DFT results

With HSE06, we obtain for MoW2 (Fmmm) an electronic density of states near the Fermi level (within about 0.2 eV) of 0.334 states/eV per atom and a mean Fermi velocity ⟨v_F⟩ of 9.418 10⁵ m/s. With HSEsol, we obtain for Zr2Nb2CN (P2/m) an electronic density of states near the Fermi level (within about 0.2 eV) of 0.288 states/eV per atom. Calculations on LaNi3Cu2 (Cmmm) with r2SCAN yield an electronic density of states near the Fermi level (within about 0.2 eV) of 0.558 states/eV per atom, a Drude ħω_p (rms average over x, y and z) of 3.885 eV and a (ρλ)_avg over directions of 14.38 10⁻¹⁶ Ω m². With HSE12s+SOC, we obtain for Pd5Ta (Cmmm) (ε_biax = +1.6% in the (010) plane) an electronic density of states near the Fermi level (within about 0.2 eV) of 0.377 states/eV per atom, a strain energy of 5.802 meV per atom and a mean in-plane normal stress in the tension-positive convention of 3.571 GPa. With HSE06, we obtain for BaZnGa2Mg (I-4m2) an electronic density of states near the Fermi level (within about 0.2 eV) of 0.382 states/eV per atom. With revTPSS, we obtain for Rh2CuAl (Fm-3m) an electronic density of states near the Fermi level (within about 0.2 eV) of 0.956 states/eV per atom and a mean Fermi velocity ⟨v_F⟩ of 3.590 10⁵ m/s. Calculations on CuMoHf (P4/nmm) with TM (remark: doubtful: the cell isn't fully relaxed) yield an electronic density of states near the Fermi level (within about 0.2 eV) of 0.445 states/eV per atom. With r2SCAN, we obtain for Bi2CoO6 (P-31m) (uniaxially strained by +2.4% along [0001], zero transverse strain) (remark: doubtful: two programs disagree under PBEsol) an electronic density of states near the Fermi level (within about 0.2 eV) of 0.295 states/eV per atom, a spin polarization near E_F of -94.71 %, a largest local magnetic moment (spin contribution) of 2.718 μ_B and an applied uniaxial stress (σ > 0 for tension) of 3.194 GPa. Calculations on PdMoNb (P4/nmm) (ε_biax = +2% in the (001) plane) with TM yield an electronic density of states near the Fermi level (within about 0.2 eV) of 0.720 states/eV per atom, a strain energy of 12.98 meV per atom and a mean in-plane normal stress in the tension-positive convention of 6.799 GPa. Calculations on AlCuNi2 (I4/mmm) (ε_biax = +0.5% in the (001) plane) with LDA yield an electronic density of states near the Fermi level (within about 0.2 eV) of 0.306 states/eV per atom, a mean Fermi velocity ⟨v_F⟩ of 7.068 10⁵ m/s, a strain energy of 0.178 meV per atom and a mean in-plane normal stress in the tension-positive convention of 0.705 GPa. Calculations on AgRhCa2N (P4/mmm) with PBEsol yield an electronic density of states near the Fermi level (within about 0.2 eV) of 0.415 states/eV per atom, a modulus of rigidity (Hill average) of 44.27 GPa, a Hill Young's modulus E_H of 112.8 GPa, an elastic modulus C11 of 129.4 GPa, an elastic modulus C12 of 22.03 GPa and an elastic modulus C13 of 48.99 GPa. Calculations on CuSi2 (Fm-3m) with r2SCAN yield an electronic density of states near the Fermi level (within about 0.2 eV) of 0.325 states/eV per atom and a mean Fermi velocity ⟨v_F⟩ of 11.67 10⁵ m/s.